Q: What does r2SCAN meta-GGA give for MnCo5Ni4 (Pmmm) (remark: doubtful)?
A: The highest zone-center phonon frequency of the computed cell is 281.2 cm^-1.

Q: What does DFT-LDA give for rhombohedral CsReCl₆ (cesium rhenium chloride) (R-3) (remark: doubtful: it includes the strain energy of another functional's geometry)?
A: The enthalpy of formation is -1.3 eV/atom.

Q: What does HSE06 hybrid DFT give for Cl substituting for S in Cu3VS3Se (R3m) (1 in 12)?
A: The calculated largest energy gap near the Fermi level is 1.624 eV, the calculated energy gap between occupied and unoccupied states is 1.624 eV, the net spin magnetisation per cell is 1 μ_B and the largest on-site spin moment is 1.035 μ_B.

Q: What does r2SCAN meta-GGA give for Ni substituting for Ta in Ta2Si (I4/mcm) (1 in 16)?
A: The density of states N(E) averaged over approximately EF ± 0.4 eV is 0.533 states/eV per atom.

Q: What does DFT (PBEsol) give for cubic Fe-Rh-Pt compound Fe₄RhPt (F-43m)?
A: The density of states N(E) averaged over approximately EF ± 0.4 eV is 1.113 states/eV per atom, the degree of spin polarisation around EF is 30.63 % and the largest on-site spin moment is 2.137 μ_B.

Q: What does r2SCAN meta-GGA give for a cadmium substitutional on gallium (site 2 of 4) in monoclinic Sr-Ga compound Sr₃Ga₈ (C2/m) (substitution level 1/24)?
A: The energy of substitution is 0.7 eV.

Q: What does rev-vdW-DF2 give for a neutral Cu vacancy in PdCu3 (P63/mmc) (24-atom cell) (remark: doubtful)?
A: The density of states N(E) averaged over approximately EF ± 0.4 eV is 0.374 states/eV per atom.

Task: estimate the r2SCAN meta-GGA result for a neutral silicon-on-nickel antisite defect in tetragonal SrNi₂Si₂ (strontium nickel silicide) (I4/mmm) (25-atom cell, μi = μi(pure element)).
Answer: E_form 0.7 eV

Task: estimate the rVV10 result for a 2D form of orthorhombic Sn₃CuO₄ (tin copper oxide) (Amm2) (thickness 1 layer).
Answer: density of states N(E) averaged over approximately EF ± 0.2 eV 0.104 states/eV per atom

Q: What does r2SCAN meta-GGA give for B substituting for C (site 1 of 2) in NaLaC2O6 (Pmc21) (1 in 8)?
A: The largest on-site spin moment is 0.071 μ_B.

Task: estimate the HSE06 hybrid DFT result for neutral interstitial oxygen in tetragonal Nb-Pt compound NbPt (P4/mmm) (Nb-rich environment, 32 atoms per supercell) (remark: doubtful: it includes the strain energy of another functional's geometry).
Answer: E_form -1.5 eV

Q: What does vdW-DF2 give for the (110) surface of tetragonal Co-Pt-Ni-Al compound Co₂PtNiAl₂ (P4mm) (5.9 Å thick) (remark: doubtful: it includes the strain energy of another functional's geometry)?
A: The surface formation energy is 1.4 J m-2.

Task: estimate the r²SCAN+SOC result for the (100) surface of UO3 (P212121) (13.0 Å film).
Answer: calculated energy gap 1.7 eV
Experiment gives bulk UO3 (phase not stated) a band gap of 2.3 eV.

Task: estimate the DFT (PBEsol) result for a neutral vacancy on the aluminum sublattice in orthorhombic Pt-Pd-Al compound PtPdAl (Pnma) (24-atom cell, μi = μi(pure element)).
Answer: E_form 3.3 eV

Q: What does rVV10 give for monoclinic ZnMoF₆ (zinc molybdenum fluoride) (C2/m)?
A: The volume per atom is 13 Å³/atom.

Q: What does HSEsol give for tetragonal RbCuMnS₂ (rubidium copper manganese sulfide) (I-4m2)?
A: The magnetic moment is 1.0 μB per atom.